Calculated properties

the activated complex in the gas-phase protolytic reaction between SnCl4 and HI that yields SnCl3I and HCl (singlet PES) was studied in ωB97X-D3(BJ), where its imaginary frequency ν‡ (absolute value) equals 731 cm⁻¹, its r_Cl–I (extra reactant–reactant bond) equals 3.28 Å, its Mayer bond order of the additional Cl–I bond between the two reactants equals 0.13 and its overall charge on the first reactant's atoms by Hirshfeld (stockholder) partitioning equals -0.07 e.
Within r2SCAN-D4//ωB97X-D3(BJ), the gas-phase dissociative electron attachment e⁻ + BMe2(OSiMe3) → BMe(OSiMe3) + CH3⁻ (remark: not checked against measurements) is found to have a reaction threshold energy from thermochemistry at 0 K of 4.11 eV.
Within DFT-HSE06, a substitutional Ti impurity at the Hf site in monoclinic hafnium(IV) oxide (charge -1, spin 1/2, about C1 symmetry, nucleus: O with 2 Hf at 2.02 to 2.04 Å and 1 Ti at 2.06 Å, 2.06 Å from the atom with the most spin) is found to have an isotropic ¹⁷O hyperfine constant A_iso of 2.88 MHz, an axial component of the ¹⁷O hyperfine tensor, (A∥ − A_iso)/2 of -1.06 MHz, a ¹⁷O NQCC of 0.66 MHz, a η_EFG of 0.79, a net spin within the atom's Voronoi cell of 0.000 electrons and a p contribution to the site's PAW-sphere spin magnetisation of -0.006 electrons.
A Ru interstitial in cubic calcium difluoride was studied in r2SCAN with HSE06 band edges (remark: a lower state may be missing; less sure for a partly filled d or f shell; an unsure finite-size correction; the carriers may be the host's own; a charge may not be stable; the host's gap may be too narrow), where its trap level Et − Ev (4+/3+) equals 1.19 eV and its trap depth Ec − Et (4+/3+) equals 8.26 eV.
solid Ga2(OSiMe3)2Cl4 (molecular crystal, space group P21/c, Z = 2 in the primitive cell, hypothetical structure based on the Al analogue) was studied in PBE0-D4//rev-vdW-DF2 (remark: the same calculation in rev-vdW-DF2 missed its lab check on differences between like compounds; melting and decomposition are ignored; this method overstates metal-organics' vapor pressures, on average over tenfold), where its log₁₀[p_vap(25 °C)/Pa] equals -1.0, its log₁₀[p_vap(75 °C)/Pa] equals 1.6, its log₁₀[p_vap(125 °C)/Pa] equals 3.6 and its equilibrium sublimation temperature at p = 1 Torr equals 360 K.
Within r2SCAN+rVV10, a single Co adatom on the Cu(100) surface alloy with 25 at.% Ni in the outermost layer (remark: the added element's arrangement is assumed) is found to have a nearest Cu neighbor distance in the transition-state geometry of the most favorable hop of 2.29 Å, an adatom z coordinate at the saddle point of the easiest hop, with the clean surface's topmost atom at z = 0 of 1.78 Å, a Bader charge in the transition state (TS) of the easiest hop of 0.19 e and an absolute Hirshfeld spin moment of the adatom at the saddle point of the easiest hop of 2.16 Bohr magnetons.
Within PBEsol on HSE06 geometries, Al on Si's site next to As on Si's site in α-quartz SiO2 (P3221) (charge +1, spin 1/2, about C1 symmetry, nucleus: O with 1 Si at 1.68 Å and 1 Al at 1.81 Å, with the most spin) (remark: HSE06, which gave the structure, may spread the hole too far) is found to have an isotropic ¹⁷O hyperfine constant A_iso of -15.8 MHz, an axial component of the ¹⁷O hyperfine tensor, (A∥ − A_iso)/2 of -64.2 MHz, a ¹⁷O NQCC of -5.37 MHz and a net spin within the atom's Voronoi cell of 0.428 electrons.
Within scalar-relativistic ωB97M-V, an isolated pair of neutral Ga and Lu atoms (lowest electronic state found, head-on collision, by centre-of-mass energy) (remark: not checked against measurements) is found to have a minimum interatomic separation R_min in a collision at 1 eV of 2.086 Å, a minimum interatomic separation R_min in a collision at 3 eV of 1.940 Å, a minimum interatomic separation R_min in a collision at 10 eV of 1.677 Å, a minimum interatomic separation R_min in a collision at 30 eV of 1.397 Å, a minimum interatomic separation R_min in a collision at 100 eV of 1.113 Å and a minimum interatomic separation R_min in a collision at 300 eV of 0.875 Å.
Within HISS, an O vacancy near the interface of monoclinic HfO2(001) on amorphous SiO2 (site 3.5 Å inside monoclinic HfO2, counted from interface 2, coordinated to 3 Hf) (remark: one site in one model; the same calculation in HSE06 missed its lab check) is found to have a Fermi level above the monoclinic HfO2 VBM at which charge states 0 and -1 have equal formation energy of 6.15 eV and a Fermi level above the monoclinic HfO2 VBM at which charge states -1 and -2 have equal formation energy of 6.23 eV.
the Pd + Cd system (two neutral atoms in free space) (for the lowest-energy unrestricted determinant found) was studied in scalar-relativistic LDA (remark: unlike r2SCAN's), where its N↑ − N↓ at 0.4 Å separation equals 4 and its N↑ − N↓ at 1.2 Å separation equals 0.00.
Within ωB97X-D3(BJ), gaseous TaCl3(OEt) (name: trichloro(ethoxo)tantalum) is found to have a tantalum–chlorine distance (centre to ligand) of 2.301 Å, a Ta–O interatomic distance of 1.851 Å, a smallest chlorine–tantalum–chlorine angle of 100 °, a largest Cl–Ta–Cl bond angle of 127 °, a minimum bond angle θ(Cl–Ta–O) of 101 ° and a largest chlorine–tantalum–oxygen bond angle of 129 °.
silicon–carbon bond scission by the HF2⁻ ion in water for SiC or SiCO modeled as the cluster SiF3-CH(SiH3)2 (associative attack at 1 molar etchant, with 3 more water molecules included explicitly) was studied in ωB97M-V/C-PCM//B3LYP-D4 (remark: this method missed its lab check), where its Gibbs free energy of association of the separated reactants into the reactant complex at 25 °C equals 28.5 kJ/mol, its activation free energy from the separated reactants to the first transition state (Si–F bond formation) at 25 °C equals 33.6 kJ/mol, its Gibbs free energy at 25 °C of adduct intermediate Int1 referenced to the infinitely separated reactants equals -5.7 kJ/mol, its ΔG(TS2, Si–F formation + H transfer) vs. separated reactants at 25 °C equals 19.4 kJ/mol, its free energy of intermediate 2 (an adduct) with respect to the isolated reactants at 25 °C equals 19.2 kJ/mol and its Gibbs energy of the third transition state relative to the separated reactants (Si-C breaks and 3 H transfers, 25 °C) equals 102.4 kJ/mol.
Within DFT-PBEsol, substitutional Sc on the Ir site at the 1/2⟨110⟩ edge dislocation in Ir (iridium) (Fm-3m, #225) (Burgers vector b = 1/2⟨110⟩, ξ = ⟨112⟩, glide on (111), linear defect density of 1 per 9.4 Å) is found to have a dNN(Sc) in the bulk of 2.72 Å and a Löwdin atomic charge on Sc (bulk) of 0.12 e.
Within r2SCAN+rVV10, a free-standing (110) slab of polar orthorhombic (Pca21) Hf0.5Zr0.5O2 with 16 cation layers (clean slab, c as the polar axis, Hf layers alternating with Zr layers) (remark: not checked against measurements) is found to have an average cation Bader charge in cation layer 7 from the surface (averaged over both surfaces) of 2.67 e and an average cation Bader charge in cation layer 8 from the surface (averaged over both surfaces) of 2.67 e.
an N-Ga3 dangling bond near the polar Al0.25Ga0.75N/SiO2 interfaces (1.1 Å from the SiO2/N-face Al0.25Ga0.75N(000-1) interface (interface 2), on the Al0.25Ga0.75N side) was studied in DFT-HSE06 (remark: one site in one model; the defect moves or rebonds away from this site; not converged with the cell's size; this method failed its lab check on Si and SiC), where its (+1/0) charge transition level above the VBM of Al0.25Ga0.75N equals 1.69 eV, its (+1/0) charge transition level below the CBM of Al0.25Ga0.75N equals 2.03 eV, its thermodynamic transition level ε(+1/0) relative to the valence band maximum of amorphous SiO2 equals 2.57 eV and its trap depth below the conduction band of amorphous SiO2, +1/0 transition equals 4.90 eV.
An O atom (bonded to 1 Ga and 2 Zn; 1.72 Å from the defect) at interstitial H (charge +1; as a hydroxyl; nearest metals Ga at 2.5 Å, Zn at 2.5 Å, Zn at 2.5 Å, Zn at 2.6 Å and Zn at 2.9 Å) in amorphous indium gallium zinc oxide with an atomic ratio of In:Ga:Zn = 1:1:4 was studied in LAK on r2SCAN geometries (remark: such values missed their lab check; a learned potential made the glass), where its ¹⁷O C_Q equals -3.33 MHz.